{"formula": "BaLaTiN3", "sg": "C2/c", "xc": "DFT-r2SCAN", "formation energy [eV per atom]": -1.57}
{"formula": "strontium oxyorthosilicate", "sg": "P4/ncc", "xc": "DFT-r2SCAN", "formation energy [eV per atom]": -3.22}
{"formula": "CaCuGa", "sg": "Pnma", "xc": "DFT-PBEsol", "formation energy [eV per atom]": -0.37}
{"formula": "SrEr2Se4", "sg": "Pnma", "xc": "r²SCAN+rVV10", "formation energy [eV per atom]": -2.28}
{"formula": "CrMoO4", "sg": "I41md", "xc": "r²SCAN+U", "formation energy [eV per atom]": -2.16}
{"formula": "K2HgCdF6", "sg": "P21/c", "xc": "r²SCAN+rVV10", "formation energy [eV per atom]": -2.46}
{"formula": "RbHf2Zr2N5", "sg": "R-3m", "xc": "DFT-r2SCAN", "formation energy [eV per atom]": -1.70}
{"formula": "Hf7WO16", "sg": "P1", "xc": "DFT-r2SCAN", "formation energy [eV per atom]": -3.52}
{"formula": "Cs2Te", "sg": "Pnma", "xc": "HSEsol", "formation energy [eV per atom]": -1.15, "experiment": "formation enthalpy = -361.42 kJ/mol, or -1.2486 eV/atom (solution calorimetry)"}
{"formula": "Ba2HfTi4O7N2", "sg": "I4/mmm", "xc": "DFT-r2SCAN", "formation energy [eV per atom]": -3.01}
{"formula": "Rb12Zn17GeS24", "sg": "P1", "case": "spin-restricted", "xc": "DFT-r2SCAN", "formation energy [eV per atom]": -1.11}
{"formula": "tetragonal Rh2MnSb", "xc": "DFT-r2SCAN", "formation energy [eV per atom]": -0.50}
{"formula": "Mo9Se11", "sg": "P63/m", "xc": "DFT-r2SCAN", "formation energy [eV per atom]": -0.57}
{"formula": "Na3CuAl4O8", "sg": "P1", "xc": "DFT-HSE06", "formation energy [eV per atom]": -2.51}
{"formula": "Ca2MnTiO6", "sg": "P21/c", "xc": "DFT-r2SCAN", "formation energy [eV per atom]": -3.04}
{"formula": "B4As3P", "sg": "Pmn21", "xc": "DFT-r2SCAN", "formation energy [eV per atom]": -0.18}
{"formula": "KPtSe2", "sg": "I4/mmm", "xc": "r²SCAN+rVV10", "formation energy [eV per atom]": -0.27}
{"formula": "6H-perovskite Ba3CeIr2O9", "xc": "DFT-r2SCAN", "formation energy [eV per atom]": -2.41}
{"formula": "RaNbO3", "sg": "Pm-3m", "xc": "r²SCAN+rVV10", "formation energy [eV per atom]": -3.10}
{"formula": "Sr7Cu16PdO24", "sg": "Pmm2", "xc": "r²SCAN+U", "formation energy [eV per atom]": -1.43}
{"formula": "strontium zincate", "sg": "P4/mmm", "xc": "DFT-r2SCAN", "formation energy [eV per atom]": -2.16}
{"formula": "actinium(III) oxide", "sg": "P-3m1", "xc": "r²SCAN+rVV10", "formation energy [eV per atom]": -3.66}
{"formula": "CuAl3O6", "sg": "R3", "xc": "r²SCAN+U", "formation energy [eV per atom]": -2.65}
{"formula": "VNi5Ge3", "sg": "P63/mcm", "xc": "DFT-r2SCAN", "formation energy [eV per atom]": -0.27}